Computed values

* amorphous form of InGaZnO<sub>4</sub>, O atom (neighbours Zn at 1.87 Å (which has 4 O), Zn at 1.97 Å (5 O), In at 2.04 Å (6 O)), defect-free, quenched sample 7, 1 eV broadening, energy scale calibrated to ZnO's measured peak: LAK with a full core hole on r²SCAN geometries (remark: such values missed their lab check; a learned potential made the glass) onset energy of the oxygen K-edge NEXAFS spectrum at the 0.25 Mb level 531.49 eV, E<sub>centroid</sub> (O K-edge XAS, 528–548 eV) 538.42 eV, O K-edge XAS peak position (1st of 4 peaks) 533.5 eV, absorption peak position E<sub>peak</sub> at the O K edge (peak 2 of 4) 535.6 eV, O K-edge XAS peak energy E<sub>peak</sub> (3rd of 4) 537.6 eV, energy position of peak 4 of 4 in the O K-edge X-ray absorption near-edge structure 543.0 eV